Calculated properties

single Ru adatom on the Mo(110) surface whose outermost layer is one-quarter Pb by r2SCAN+rVV10 (remark: the adatom is metastable, as it's lower once it enters or rearranges the surface; the added element's arrangement is assumed) => d(ad–Mo), shortest, most stable site 2.44 Å, elevation above the unadsorbed surface's outermost atom at the energetically lowest site 0.93 Å, q_Bader at the most stable adsorption site -0.57 e, adatom spin moment magnitude (Hirshfeld) at the preferred adsorption site 0.34 μB